Simulation summary

Zr-doped GaN (P63mc, 6.25% of Ga sites substituted, 2.7×10²¹ cm⁻³) (periodic array of neutral dopants, at the undoped r2SCAN lattice, no spin-orbit coupling) was studied in DFT (r2SCAN) (remark: not checked against measurements; dopant states pin the Fermi level, so the carrier count is an estimate), where its mean energy of the lowest majority-spin Zr d level in the conduction band above the valence band edge equals 4.01 eV, its lower edge of the lowest majority-spin Zr d band in the conduction band relative to the VBM equals 3.88 eV, its E<sub>top</sub> − E<sub>VBM</sub> of the lowest majority-spin Zr d resonance in the conduction band equals 4.12 eV, its electron filling of the lowest-lying majority-spin zirconium d level within the conduction band equals 23 % and its Zr contribution to the lowest Zr d level in the conduction band, majority-spin channel equals 66 %.